Calculated properties

## Ga3PAs2 [P3m1], +0.75% shear strain between [0001] and [1-100]
RPBE results
CBM effective mass: 0.05 m0

## MgSnS₂, two-dimensional structure, +4% uniaxial strain along a shortest lattice vector
DFT (PBE) results
CBM effective mass: 0.30 m0

## trigonal ordered Cd₀.₅Zn₀.₅Se [P3̄m1]
LDA (VWN) results
CBM effective mass: 0.10 m0

## ZnSe (zinc(II) selenide), +2.4% biaxial strain in the (001) plane
LDA (VWN) results
CBM effective mass: 0.08 m0
expt.: unstrained ZnSe (cubic, F-43m): electron mass = 0.16 m_e

## WMoS4, sheet, +1.5% biaxial strain in its plane
GFN1-xTB (tight binding) results
CBM effective mass: 0.46 m0

## Sc2GaAlO6 [P-6m2], -1.5% uniaxial strain along [1-100]
DFT (PBEsol) results
CBM effective mass: 0.55 m0

## Ba2ZrTiO6 [P4/mmm], -1.2% biaxial strain in the (001) plane
DFT (PBEsol) results
CBM effective mass: 0.57 m0

## hexagonal GaSc₅N₆ [P6̄m2], +3% uniaxial strain along [0001], other dimensions held
DFT (PBEsol) results
CBM effective mass: 0.54 m0

## LiNbO3-type lithium tantalate, +1% uniaxial strain along [11-20], other dimensions held
DFT (PBEsol) results
CBM effective mass: 0.92 m0

## Cd2SSe [Pm]
DFT (PBEsol) results
CBM effective mass: 0.08 m0

## orthorhombic HfZrSi₂O₈ [Amm2]
r2SCAN meta-GGA results
CBM effective mass: 0.41 m0

## rhombohedral ScIn₂GaO₆ [R3]
DFT-LDA results
CBM effective mass: 0.28 m0

## cubic Sc2O3 [Ia-3]
DFT (PBEsol) results
CBM effective mass: 1.07 m0

## cubic KBaF₃ [Pm3̄m]
WC results
CBM effective mass: 0.47 m0

## cubic Na₃SbO₄ (sodium orthoantimonate) [P4̄3n], +1% biaxial strain in the (111) plane
r2SCAN meta-GGA results
CBM effective mass: 0.43 m0

## Sn3SiO8 [Cmmm], at 5 GPa
DFT-LDA results
CBM effective mass: 0.23 m0

## tetragonal La₂ScAlO₆ [P4/mmm]
DFT-LDA results
CBM effective mass: 0.56 m0

## double perovskite Cs₂AgInF₆ [Fm3̄m]
GLLB-SC results
CBM effective mass: 0.50 m0

## GaAlSb2 [Pmc21]
DFT (PBE) results
CBM effective mass: 0.03 m0

## orthorhombic ZrSiO₄ (zirconium orthosilicate) [Cmmm], on the lattice of ZrGeO4
PW91 results
CBM effective mass: 0.51 m0

## WMoSe2Te2 [P3m1], -1% biaxial strain in the (0001) plane
PBE+rVV10L results
remark: doubtful: the k-points may have missed a band edge, or a crossing of bands
CBM effective mass: 0.45 m0

## tetragonal WSe₃ (tungsten triselenide) [P4/ncc], -1% biaxial strain in the (001) plane
GFN1-xTB (tight binding) results
CBM effective mass: 1.07 m0

## orthorhombic GaAl₆NAs₆ [Imm2]
PBE+D3 results
CBM effective mass: 0.11 m0

## tetragonal LuNbO₄ (lutetium niobate) [P4̄m2]
revTPSS results
remark: doubtful
CBM effective mass: 0.60 m0

## SnCO4 [C2]
r2SCAN meta-GGA results
CBM effective mass: 0.61 m0

## tetragonal NaCuCdTe₂ [P4̄m2]
DFT (PBEsol) results
remark: doubtful: the gap is so narrow that the bands may be inverted
CBM effective mass: 0.05 m0

## trigonal Sc₂Ge₂Te₅ [P3̄m1]
rev-vdW-DF2 results
CBM effective mass: 0.46 m0

## orthorhombic Ba₂ScTaO₆ [Amm2], +1% uniaxial strain along [010]
DFT (PBE) results
CBM effective mass: 0.81 m0

## tetragonal BaPbSn₂O₆ [P4/mmm]
DFT-LDA results
CBM effective mass: 0.22 m0

## orthorhombic KScZr₂O₆ [Amm2]
DFT (PBE) results
CBM effective mass: 1.65 m0

## trigonal Ga₄Te₂SeS [P3m1]
PBEsol+D3(BJ) results
remark: doubtful: the gap is so narrow that the bands may be inverted
CBM effective mass: 0.09 m0

## SrGe6N8 [Imm2], on the lattice of SrSi6N8
GLLB-SC results
CBM effective mass: 1.12 m0